| formula | symmetry | functional | remark | ΔE_mix vs. Fm3̄m NaH and Fm3̄m LiH [meV/atom] |
|---|---|---|---|---|
| NaLi₃H₄ | Pm3̄m, no. 221 | PW91 | doubtful: it includes the strain energy of another functional's geometry | 58.44 |
| Na₃LiH₄ | Pm3̄m, no. 221 | r2SCAN | doubtful: the cell and its end members may not have kept one structure | 40.39 |
| NaLiH2 | P4/mmm | PET-OMAD-S (machine-learned potential) | - | 65.51 |